First-principles data

With DFT-r2SCAN, we obtain for Ni13Ir8Si2B6 (Fm-3m) an incompressibility of 279 GPa.
With DFT-r2SCAN, we obtain for the (0001) surface of TaIr7 (P-6m2) a surface energy per unit area of 2.28 J/m2.
With DFT-r2SCAN, we obtain for In2(CN2)3 (P-31c) an average volume per atom of 11.5 Å³ per atom.
Calculations on Si4B4O7N4H2 (Pm) with DFT-r2SCAN yield an incompressibility of 39 GPa.
Calculations on Cs2SrCaI6 (P21/c) with DFT-r2SCAN yield an average volume per atom of 48.3 Å³ per atom.
With HSE06, of the electrons alone, at long wavelengths, we obtain for Ca2ErTaO6 (Pc) a refr. index of 1.931 and a n_max − n_min of 0.046.
Calculations on GeB2O4 (Ama2) with DFT-r2SCAN yield an E_form of -2.08 eV/atom.
With DFT-HSE06, we obtain for Al2V2O7 (C2/c) (remark: the magnetic order is undecided) a largest local moment of 0.73 Bohr magnetons, a magnetization of 0.19 T and a min(E_non-FM) − E_FM of -1 meV per magnetic atom.